[PBEsol] Hf2Sb(118) slab [No. 139]: work function Φ = 3.96 eV
[r²SCAN] AlGd(130) slab [No. 57]: work function Φ = 3.40 eV
[r2SCAN+rVV10] trinickel boride(021) slab [No. 62], without spin polarization: work function Φ = 5.05 eV
[PBEsol] BeNi2Ta(10-12) slab [No. 194], without spin polarization: work function Φ = 4.48 eV
[r²SCAN] OsRuP(001) slab [No. 62]: work function Φ = 4.81 eV
[r²SCAN] Hf2Sc3B4N3(01-12) slab [No. 166]: work function Φ = 3.39 eV
[PBEsol] WRbO3(210) slab [No. 221]: work function Φ = 2.47 eV
[r2SCAN+rVV10] lanthanum digermanide(10-11) slab [No. 191]: work function Φ = 3.87 eV
[r²SCAN] Sc2HfN3 [I4/mmm], (112) surface: work function Φ = 2.07 eV
[r²SCAN] Mo3Ta2Mg2N8(011) slab [No. 63]: work function Φ = 3.92 eV
[r²SCAN] Pd2RuTi2(001) slab [No. 139]: work function Φ = 4.62 eV
[r²SCAN] Zn2Cu2MnTi2(001) slab [No. 139]: work function Φ = 4.09 eV
[r²SCAN] ZrPt5Si [P4/mmm], (113) surface: work function Φ = 5.06 eV
[PBEsol] Zr3Ta2Zn3C [P63/mcm], (10-12) surface: work function Φ = 4.05 eV
[r²SCAN] Sn4RhLa5(115) slab [No. 63]: work function Φ = 3.37 eV
[r²SCAN] LaSn [Cmcm], (101) surface: work function Φ = 3.43 eV
[r²SCAN] LuY4Co4Al3 [Cmcm], (001) surface: work function Φ = 3.08 eV
[r²SCAN] Ba2AgSi3 [Fddd], (112) surface: work function Φ = 3.02 eV
[r²SCAN] IrMnB2(110) slab [No. 38]: work function Φ = 4.91 eV
[r²SCAN] FeCoB [P4/mbm], (111) surface: work function Φ = 4.41 eV
[r²SCAN] AlRe2Ti3B4(0001) slab [No. 194]: work function Φ = 4.18 eV
[r²SCAN] Cu3Ni(221) slab [No. 221], without spin polarization: work function Φ = 4.64 eV
[r²SCAN] Co2Ge3(010) slab [No. 15]: work function Φ = 4.59 eV
[r²SCAN] Ga8Pd3Tm3(112) slab [No. 71]: work function Φ = 3.98 eV